Calculated properties

We ran hybrid DFT (HSE06) on Mg replacing Ti (Mg<sub>Ti</sub>) in alpha-TiAu (1 of 16 replaced) and found that its electronic DOS in a window of about ±0.4 eV centered on the Fermi energy is 0.443 states/eV per atom.

We ran DFT (r2SCAN) on Na replacing Zr (Na<sub>Zr</sub>) in Be17 Zr2 in R-3m (1 of 4 replaced) and found that its substitutional energy is 4.08 eV.

We ran DFT (PBEsol) on the (11-20) face of Al1 La2 Pt1 in R3m (film 11.3 angstroms in thickness) and found that its work function is 3.33 eV.

When Br6 Cs1 Rb1 Sn1 in F-43m is calculated with DFT (LDA), the Hill shear modulus is 9.70 GPa, the E<sub>VRH</sub> is 24.95 GPa, the frequency of the highest optical mode at Γ in the computed cell is 206.0 1/cm, the ν<sub>VRH</sub> is 0.286, the polycrystalline longitudinal elastic wave velocity v<sub>l</sub> is 2.612 km/s and the polycrystalline transverse sound velocity is 1.430 km/s.